DFT results

Within LDA, a (010) thin film of CuGeSiP₃ (roughly 8 angstroms thick, using the ordered phase's crystallographic axes) is found to have a work function of 5.29 eV.
Within HISS, a (010) thin film of Mg₃In₂Ga (~14 Å thick ({110} of the parent tetragonal lattice), outermost Ga replaced by Al) is found to have a work function of 3.93 eV.
MnV2ZrO6 (space group R3) was studied in r²SCAN, where its lattice constant a equals 5.208 Å and its lattice constant c equals 13.99 Å.
Within r²SCAN, the (010) surface of V5Cu (space group Cmmm) (6.0 Å film) is found to have a work function of 4.84 eV.
Sc3Pt2Ag3 (space group P-62m) was studied in SevenNet-l3i5 (machine-learned potential) (remark: without LO-TO splitting), where its top optical phonon equals 259 cm⁻¹.
P on the Ni site in BaNiO₃ (space group P6₃mc) (25% P-doped) was studied in TASK, where its net spin moment of the cell equals 1 μB and its largest spin moment on one atom equals 0.814 μB.
Within HSE06, YInN2 (space group Pmmm) is found to have a calculated band gap of 1.79 eV.
ZrSnSSe3 (space group Pm) was studied in MS0 (remark: doubtful: it includes the strain energy of another functional's geometry), where its energy of formation equals -0.90 eV per atom.
Within r²SCAN, the Hf₂AlSi₂(100) surface (space group Immm) (9.6 Å thick layer) is found to have a mean distance to the nearest neighbour of 2.574 Å, a distance between the film's outermost nuclei of 8.158 Å and a shortest distance between two atoms of 2.388 Å.
A neutral Ti vacancy defect (next to 4 Nb, 4 Pt and 6 Ti) in Ti₄Nb₃Pt₂ (space group P-3m1) (cell size N_atoms = 36) was studied in PBEsol, where its density of states within about 0.4 eV of the Fermi level equals 0.865 states/eV per atom.
Within HSE12s, Co₂AlSi₂ (space group P-3m1) is found to have a density of states within about 0.4 eV of the Fermi level of 0.226 states/eV per atom.
the Ta₈Nb(110) surface (space group I4/mmm) (20.9 Å thick layer) was studied in r²SCAN, where its mean distance to the nearest neighbour equals 2.820 Å, its distance between the film's outermost nuclei equals 18.51 Å and its shortest distance between two atoms equals 2.756 Å.
The (11-20) surface of PtAu3 (space group R-3m) (4.3 Å film) was studied in HSE06, where its calculated band gap equals 0.00 eV.
A 2D sheet of HfPt₃Se₈ was studied in HISS, where its electron affinity equals 4.43 eV.
Cl on the Se site (site 1 of 4) in MgCd₃Se₄ (space group P3m1) (substitution level 1/16) was studied in PBEsol, where its calculated widest gap near the Fermi level equals 0.739 eV and its calculated gap between filled and empty levels equals 0.000 eV.
Within vdW-DF-cx, a 2D sheet of Bi₂STeI₂ (remark: doubtful) is found to have an electron affinity of 4.83 eV.